Simulation summary

Crystal	Symmetry	Case	Functional	Remark	Density of electronic states g(E) within roughly 0.4 eV on either side of the Fermi level [states/eV per atom]
S2Ti	No. 164	neutral hydrogen interstitial defect, 27-atom supercell	PBE+D3(BJ)	doubtful	0.252